Calculated properties

Calculations on the (112̄0) facet of Hf₄AuZnN₂ (P6̄m2) (6.4 Å film) with r2SCAN+SOC yield a density of states within about 0.2 eV of the Fermi level of 0.625 states/eV per atom. Calculations on the (110) facet of YScRuAg (P4mm) (7.0 Å film) with r2SCAN+rVV10 yield a density of states within about 0.2 eV of the Fermi level of 0.710 states/eV per atom. With vdW-DF2, we obtain for Y₃CuGa₂Al₃ (P6̄2m) a density of states within about 0.2 eV of the Fermi level of 0.461 states/eV per atom. Calculations on the (001) facet of Au₃CuIn (P2₁/c) (16.6 Å film) with PBEsol (remark: doubtful) yield a density of states within about 0.2 eV of the Fermi level of 0.311 states/eV per atom. Calculations on Y₂HfRh₂ (P4/mbm) with v2-sregTM yield a density of states within about 0.2 eV of the Fermi level of 0.749 states/eV per atom. With PBEsol, we obtain for a (101̄0) slab of SmCd₂ (about 9 Å thick) a density of states within about 0.2 eV of the Fermi level of 3.193 states/eV per atom, a spin polarisation near the Fermi level of 79.86 % and a largest spin moment on one atom of 5.673 μB. Calculations on the (101̄0) facet of ZrPd₂Sb (P6₃/mmc) (11.5 Å film) with r²SCAN yield a density of states within about 0.2 eV of the Fermi level of 0.399 states/eV per atom. Calculations on RhTeS₂ (R3̄m) with r²SCAN yield a density of states within about 0.2 eV of the Fermi level of 0.288 states/eV per atom and a mean Fermi velocity of 6.323 10⁵ m/s. Calculations on a (010) slab of CrRh₂ (about 14 Å thick ({10-10} on the underlying hexagonal axes), with Ir for the outermost Rh) with vdW-DF3-opt2 yield a density of states within about 0.2 eV of the Fermi level of 1.273 states/eV per atom. Calculations on TaTe2Br2 (C2/m) with HSE06 yield a density of states within about 0.2 eV of the Fermi level of 0.296 states/eV per atom. Calculations on Hf₃Ru₂Ni (P4/mmm) with optPBE-vdW yield a density of states within about 0.2 eV of the Fermi level of 0.698 states/eV per atom. Calculations on a (101̄0) slab of Mg₃RhCu₂In₃ (about 13 Å thick (on the ordered crystal's own axes), with Cd for the outermost In) with AM05 yield a density of states within about 0.2 eV of the Fermi level of 0.426 states/eV per atom. Calculations on ScInAl (P-6m2) with HSE06 yield a density of states within about 0.2 eV of the Fermi level of 0.347 states/eV per atom and a mean Fermi velocity of 6.170 10⁵ m/s. Calculations on the (100) surface of ScGa (Cmcm) (4.0 Å film) with LDA yield a density of states within about 0.2 eV of the Fermi level of 1.481 states/eV per atom. With HSE06, we obtain for the (110) facet of CoNiAs (F4̄3m) (9.5 Å film) a density of states within about 0.2 eV of the Fermi level of 0.351 states/eV per atom. Calculations on HfZrSn (P6̄2m) with PBEsol yield a density of states within about 0.2 eV of the Fermi level of 0.503 states/eV per atom, a shear modulus (Hill average) of 56.40 GPa, a Young's modulus (Hill average) of 146.4 GPa, an elastic constant C11 of 201.3 GPa, an elastic constant C12 of 86.61 GPa and an elastic constant C13 of 92.96 GPa. Calculations on the (010) surface of Ba3Sr2Pt (Immm) (12.3 Å film) with r²SCAN yield a density of states within about 0.2 eV of the Fermi level of 1.004 states/eV per atom. With PBEsol, we obtain for the (100) surface of MgLaSn (I4/mmm) (6.8 Å film) (remark: doubtful) a density of states within about 0.2 eV of the Fermi level of 0.955 states/eV per atom. Calculations on the (001) facet of TiZnBi (I4/mmm) (13.7 Å film) with r²SCAN yield a density of states within about 0.2 eV of the Fermi level of 0.567 states/eV per atom. With optB88-vdW, we obtain for the (100) facet of CoPdP (P4/nmm) (8.9 Å film) a density of states within about 0.2 eV of the Fermi level of 0.547 states/eV per atom. Calculations on the (101̄1) facet of Mg₂Sc₂Pt₃ (R3̄m) (11.6 Å film) with r2SCAN+SOC yield a density of states within about 0.2 eV of the Fermi level of 0.472 states/eV per atom. With HSE03, we obtain for the (101̄1) facet of Mo₃N₂ (R3̄c) (4.2 Å film) a density of states within about 0.2 eV of the Fermi level of 0.412 states/eV per atom. With LDA (VWN), we obtain for LaYAgZn (F4̄3m) a density of states within about 0.2 eV of the Fermi level of 1.121 states/eV per atom and a mean Fermi velocity of 2.912 10⁵ m/s. With HISS, we obtain for a (110) slab of Ta₃W (about 9 Å thick, with Mo for the outermost W) a density of states within about 0.2 eV of the Fermi level of 0.754 states/eV per atom. With r²SCAN, we obtain for a (001) film of LaIrGe (about 10 Å thick (on the ordered crystal's own axes), with Y for the outermost La) a density of states within about 0.2 eV of the Fermi level of 0.515 states/eV per atom. Calculations on Y₅SbBi₄ (Immm) with r²SCAN yield a density of states within about 0.2 eV of the Fermi level of 0.115 states/eV per atom. With r²SCAN, we obtain for the (100) surface of Pd8Au (I4/mmm) (12.4 Å film) (remark: doubtful) a density of states within about 0.2 eV of the Fermi level of 1.993 states/eV per atom. With PBEsol+SOC, we obtain for the (110) facet of NdN (Fm3̄m) (3.5 Å film) a density of states within about 0.2 eV of the Fermi level of 2.162 states/eV per atom, a largest spin moment on one atom of 2.786 μB and a largest orbital moment on one atom, in size of 1.968 μB. Calculations on the (100) facet of Sc₄SiPS₂ (I4̄m2) (5.2 Å film) with PBEsol (remark: doubtful) yield a density of states within about 0.2 eV of the Fermi level of 0.406 states/eV per atom. Calculations on the (101) facet of HfPd₄Zn₅ (P4/mmm) (12.1 Å film) with r²SCAN yield a density of states within about 0.2 eV of the Fermi level of 0.400 states/eV per atom. With r²SCAN, we obtain for the (110) facet of Sc₅CoAg₄ (P4/mmm) (9.2 Å film) a density of states within about 0.2 eV of the Fermi level of 0.847 states/eV per atom, a spin polarisation near the Fermi level of -3.36 % and a largest spin moment on one atom of 1.425 μB. Calculations on the (110) facet of Ag₇Al₃ (Pmm2) (7.1 Å film) with r²SCAN (remark: doubtful) yield a density of states within about 0.2 eV of the Fermi level of 0.417 states/eV per atom.